- 3C-SiC (F-43m), Co on C's site, charge +2, 1 unpaired electron, Co relaxed off the site, like an interstitial beside a vacancy, no free-carrier scattering, 1e20 defects/cm³: r²SCAN + T-matrix and Boltzmann transport (remark: this method missed its lab check on dopants that give free carriers; the defect's scattering is probably a little low; leaves out scattering by the defect's spin or reorientation; may not be converged in the phonon mesh; rough, as a distortion around the defect is nearly unstable) reduction of the lattice thermal conductivity at 300 K 73 %, added thermal resistivity at 300 K 5.4 m K/kW